HSE06 on r2SCAN geometries predicts that an O atom (bonded to 2 Ga; 3.07 Å from the defect) at an O vacancy (charge 0; the missing O was bonded to 2 In and 1 Zn; nearest metals Zn at 1.7 Å, In at 1.8 Å, In at 2.3 Å, Ga at 3.2 Å and Ga at 3.2 Å) in a-InGaZnO4 model prepared by cooling at 270 K/ps (remark: such values missed their lab check; a learned potential made the glass) has a nuclear quadrupole coupling constant C_Q of ¹⁷O of 4.90 MHz.

r2SCAN predicts that an O atom (bonded to 1 In and 2 Zn at 1.91 to 2.08 Å) in amorphous oxide with a metal composition of In:Ga:Zn = 5:1:6 (pristine structure from quench run 2) (remark: such values missed their lab check; a learned potential made the glass) has a nuclear quadrupole coupling constant C_Q of ¹⁷O of -3.19 MHz and an EFG tensor asymmetry of 0.87.

LAK on r2SCAN geometries gives an O atom (bonded to 4 Zn; 3.01 Å from the defect) at an O vacancy (charge 0; the missing O was bonded to 2 Ga and 1 Zn; nearest metals Zn at 1.6 Å, Ga at 1.6 Å, Ga at 2.7 Å, Zn at 3.7 Å and Ga at 3.7 Å) in amorphous ternary oxide containing gallium and zinc in a mole ratio of 1 to 1 (remark: such values missed their lab check; a learned potential made the glass) a nuclear quadrupole coupling constant C_Q of ¹⁷O of 1.50 MHz.

LAK on r2SCAN geometries predicts that an O atom (bonded to 4 In; 3.22 Å from the defect) at an O vacancy holding one H (charge +1; as H on metal; the missing O was bonded to 3 In; nearest metals In at 1.9 Å, In at 2.2 Å, In at 2.8 Å, In at 3.3 Å and In at 3.6 Å) in amorphous oxide with a metal composition of In:Ga:Zn = 10:1:1 (remark: such values missed their lab check; a learned potential made the glass) has a nuclear quadrupole coupling constant C_Q of ¹⁷O of -2.49 MHz.

LAK on r2SCAN geometries predicts that an O atom (bonded to 3 In and 1 Zn; 2.69 Å from the defect) at an O vacancy holding one H (charge -1; as H on metal; the missing O was bonded to 1 In, 1 Ga and 1 Zn; nearest metals Ga at 1.9 Å, Zn at 1.9 Å, In at 2.2 Å, In at 3.5 Å and Ga at 3.5 Å) in amorphous oxide with a metal composition of In:Ga:Zn = 2:1:2 (remark: such values missed their lab check; a learned potential made the glass; it may ionize in a larger cell; metals trap two of the electrons, and in HSE06 such forms are almost never as stable as charge +1) has a nuclear quadrupole coupling constant C_Q of ¹⁷O of 1.65 MHz.

HSE06 on r2SCAN geometries predicts that an O atom (bonded to 3 In and 1 Ga; 2.77 Å from the defect) at an O vacancy holding two H (charge 0; as two H on metals; the missing O was bonded to 4 In; nearest metals In at 2.1 Å, In at 2.2 Å, In at 2.6 Å, In at 2.6 Å and In at 3.3 Å) in amorphous oxide with a metal composition of In:Ga:Zn = 4:2:3 (remark: such values missed their lab check; a learned potential made the glass; the sign means little, as η is near 1) has a nuclear quadrupole coupling constant C_Q of ¹⁷O of 1.83 MHz.

HSE06 on r2SCAN geometries predicts that an O atom (bonded to 1 In and 2 Ga; 2.44 Å from the defect) at interstitial H (charge -1; as a hydroxyl; nearest metals Ga at 2.4 Å, Zn at 2.6 Å, In at 2.9 Å, Zn at 3.0 Å and Zn at 3.0 Å) in amorphous oxide with a metal composition of In:Ga:Zn = 1:3:2 (remark: such values missed their lab check; a learned potential made the glass; metals trap two of the electrons, and in HSE06 such forms are almost never as stable as charge +1; includes a lasting rearrangement of the glass) has a nuclear quadrupole coupling constant C_Q of ¹⁷O of 4.52 MHz.

HSE06 on r2SCAN geometries gives an O atom (bonded to 1 In and 3 Ga; 3.99 Å from the defect) at interstitial H (charge +1; as a hydroxyl; nearest metals Ga at 2.4 Å, In at 2.7 Å, Ga at 2.8 Å, In at 2.9 Å and In at 3.1 Å) in amorphous ternary oxide containing indium and gallium in a mole ratio of 1 to 1 (remark: such values missed their lab check; a learned potential made the glass; includes a lasting rearrangement of the glass) a nuclear quadrupole coupling constant C_Q of ¹⁷O of -3.45 MHz.

LAK on r2SCAN geometries gives an O atom (bonded to 3 In and 1 Ga; 3.30 Å from the defect) at interstitial H (charge -1; as a hydroxyl; nearest metals Ga at 2.5 Å, Ga at 2.6 Å, In at 2.7 Å, In at 2.7 Å and In at 2.8 Å) in amorphous In-Ga-Zn oxide (In:Ga:Zn = 2:1:1) (remark: such values missed their lab check; a learned potential made the glass; metals trap two of the electrons, and in HSE06 such forms are almost never as stable as charge +1; includes a lasting rearrangement of the glass) a nuclear quadrupole coupling constant C_Q of ¹⁷O of -3.20 MHz.

r2SCAN predicts that an O atom (neighbours Ga at 1.87 Å (which has 4 O), Zn at 2.19 Å (4 O), In at 2.31 Å (5 O), In at 2.35 Å (5 O); 2.79 Å from the defect) at an O vacancy (charge +2; the missing O was bonded to 3 In and 1 Zn; nearest metals In at 2.4 Å, In at 2.4 Å, In at 2.4 Å, Zn at 2.9 Å and In at 3.2 Å) in amorphous oxide with a metal composition of In:Ga:Zn = 3:1:2 (remark: such values missed their lab check; a learned potential made the glass; the sign means little, as η is near 1) has a nuclear quadrupole coupling constant C_Q of ¹⁷O of 3.83 MHz and an EFG tensor asymmetry of 0.99.

LAK on r2SCAN geometries predicts that an O atom (bonded to 1 In and 4 Zn; 3.71 Å from the defect) at interstitial H (charge -1; as H on metal; nearest metals Zn at 1.7 Å, Zn at 1.8 Å, In at 2.8 Å, Zn at 2.9 Å and Zn at 3.1 Å) in amorphous ternary oxide containing indium and zinc in a mole ratio of 1 to 1 (remark: such values missed their lab check; a learned potential made the glass; usually not the lowest form at this charge) has a nuclear quadrupole coupling constant C_Q of ¹⁷O of 2.92 MHz.

r2SCAN predicts that an O atom (bonded to 3 In and 1 Ga; 3.23 Å from the defect) at an O vacancy (charge 0; the missing O was bonded to 3 In and 1 Zn; nearest metals In at 1.9 Å, In at 2.0 Å, In at 2.4 Å, Zn at 2.7 Å and Ga at 3.6 Å) in amorphous In-Ga-Zn oxide (In:Ga:Zn = 4:1:1) (remark: such values missed their lab check; a learned potential made the glass; it may ionize in a larger cell) has a nuclear quadrupole coupling constant C_Q of ¹⁷O of -2.05 MHz and an EFG tensor asymmetry of 0.61.

LAK on r2SCAN geometries gives an O atom (bonded to 1 In and 2 Zn; to 2 In and 2 Zn without the defect; 2.84 Å from the defect) at an O vacancy holding one H (charge +1; as H on metal; the missing O was bonded to 1 In and 3 Zn; nearest metals Zn at 2.0 Å, Zn at 2.1 Å, Zn at 2.4 Å, In at 2.5 Å and In at 3.0 Å) in amorphous oxide with a metal composition of In:Ga:Zn = 3:1:1 (remark: such values missed their lab check; a learned potential made the glass; the sign means little, as η is near 1) a nuclear quadrupole coupling constant C_Q of ¹⁷O of -2.62 MHz.

LAK on r2SCAN geometries predicts that an O atom (bonded to 4 In; to 3 In and 1 Zn without the defect; 3.92 Å from the defect) at an O vacancy holding two H (charge +2; as one H on metal and a hydroxyl; the missing O was bonded to 3 In and 1 Zn; nearest metals In at 2.1 Å, In at 2.1 Å, In at 2.6 Å, Zn at 2.7 Å and In at 3.6 Å) in amorphous oxide with a metal composition of In:Ga:Zn = 5:1:3 (remark: such values missed their lab check; a learned potential made the glass; includes a lasting rearrangement of the glass) has a nuclear quadrupole coupling constant C_Q of ¹⁷O of 2.51 MHz.

r2SCAN gives an O atom (bonded to 3 Ga; 3.63 Å from the defect) at an O vacancy (charge +2; the missing O was bonded to 3 Ga; nearest metals Ga at 2.2 Å, Ga at 2.4 Å, Ga at 2.7 Å, Ga at 3.4 Å and Ga at 3.5 Å) in non-crystalline Ga2O3 (remark: such values missed their lab check; a learned potential made the glass) a nuclear quadrupole coupling constant C_Q of ¹⁷O of 5.28 MHz and an EFG tensor asymmetry of 0.26.

LAK on r2SCAN geometries predicts that an O atom (bonded to 2 In and 2 Ga at 1.87 to 2.41 Å) in amorphous In-Ga oxide (In:Ga = 1:2) (defect-free, quenched sample 2) (remark: such values missed their lab check; a learned potential made the glass) has a nuclear quadrupole coupling constant C_Q of ¹⁷O of -2.26 MHz.

LAK on r2SCAN geometries predicts that an O atom (bonded to 2 Ga and 2 Zn; 2.46 Å from the defect) at interstitial H (charge +1; as a hydroxyl; nearest metals Ga at 2.2 Å, Ga at 2.5 Å, Ga at 2.7 Å, In at 2.8 Å and Ga at 3.3 Å) in amorphous oxide with a metal composition of In:Ga:Zn = 2:2:1 (remark: such values missed their lab check; a learned potential made the glass) has a nuclear quadrupole coupling constant C_Q of ¹⁷O of -2.68 MHz.